When trigonal SnGeO₄ [P321, no. 150] (P = 0.5 GPa) is calculated with r²SCAN, the harmonic mean of the directional hole effective masses is 1.444 m0.
When Na4Mg2SeS3 [Fmm2] is calculated with SevenNet-l3i5 (machine-learned potential), the V/N is 26.1 Å³/atom.
When SnPbSi6 [P-42m] is calculated with PBEsol, the E_f is 0.21 eV/atom.
We ran PBE on InAlN2 [Pmn21] (-3% biaxial strain in the (001) plane) and found that its V/N is 12.6 Å³/atom.
We ran PBE on wurtzite ZnS [P63mc] (+3% uniaxial strain along [1-100], other dimensions held) and found that its lowest q = 0 optical phonon frequency ν_opt (minus sign if imaginary) is 68.84 1/cm, its average high-frequency dielectric constant is 5.874 and its orientationally averaged refractive index in the long-wavelength limit is 2.424. When unstrained ZnS (cubic, F-43m) is measured, the electronic permittivity is 5.13. When unstrained ZnS (zincblende, F-43m) is measured, the refractive index is 2.3.
We ran rev-vdW-DF2 on rhombohedral AlBN₂ [R3m, no. 160] and found that its V/N is 8.3 Å³/atom.
When trigonal Cd₃Mg₃S₅Se [P3m1, no. 156] is calculated with PBEsol, the me* is 0.28 m0.
When CuCr2S4 [Fd-3m] (at 1.5 GPa) is calculated with PBEsol, the average DOS within approximately ±0.4 eV of the Fermi level is 0.430 states/eV per atom, the spin polarisation near the Fermi level is 79.76 % and the largest single-site spin moment (m_max) is 2.468 μ_B.
When a 2D sheet of SbNbC₂ (uniaxially strained in-plane by +2.4%, normal to a shortest lattice vector, remaining dimensions unchanged) is calculated with HSE06@PBE (remark: doubtful), the ionisation energy is 6.02 eV.
We ran PBEsol on cubic copper monochloride [Fm3̄m, no. 225] and found that its ΘD (elastic) is 188.6 K. In experiments on CuCl (sphalerite, F-43m), the Debye temperature is 240 K (300 K).
We ran LDA on trigonal SnTiS₃Te [P3m1, no. 156] (remark: doubtful) and found that its average DOS within approximately ±0.2 eV of the Fermi level is 0.204 states/eV per atom.
When monoclinic NiRuGeSi [Pm, no. 6] is calculated with SevenNet-0 (machine-learned potential), the lowest q = 0 optical phonon frequency ν_opt (minus sign if imaginary) is 78.38 1/cm.